DFT results

## m-hafnium oxide, nearest-neighbor Mg_Hf–W_Hf pair, charge -1, spin 1/2, about C1 symmetry, nucleus: O with 1 W at 1.93 Å and 2 Hf at 2.13 to 2.17 Å, 1.93 Å from the atom with the most spin
r2SCAN on HSE06 geometries results
remark: in a test radical the isotropic part was over 25% off the all-electron value
isotropic ¹⁷O hyperfine coupling a: -0.79 MHz
axial ¹⁷O hyperfine coupling b (A∥ = a + 2b): -5.29 MHz

## alpha-alumina, nearest-neighbor Cl_O–Ge_Al pair, charge -1, spin 1/2, about C1 symmetry, nucleus: O with 4 Al at 1.87 to 1.99 Å, 2.78 Å from the atom with the most spin, mean of 2 alike
HSE results
isotropic ¹⁷O hyperfine coupling a: -58.5 MHz
axial ¹⁷O hyperfine coupling b (A∥ = a + 2b): -6.06 MHz
quadrupole coupling eQVzz/h of ¹⁷O: 2.46 MHz
field-gradient asymmetry η: 0.40
net spin on the atom (in its Voronoi cell): 0.052 electrons
net s spin on the atom (in its PAW sphere): 0.006 electrons

## baddeleyite (zirconia), W_Zr, charge -1, spin 3/2, about C1 symmetry, nucleus: O with 2 Zr at 2.00 to 2.15 Å and 1 W at 2.03 Å, 2.03 Å from the atom with the most spin
r2SCAN on HSE06 geometries results
remark: in a test radical the isotropic part was over 25% off the all-electron value
isotropic ¹⁷O hyperfine coupling a: -2.38 MHz
axial ¹⁷O hyperfine coupling b (A∥ = a + 2b): 1.38 MHz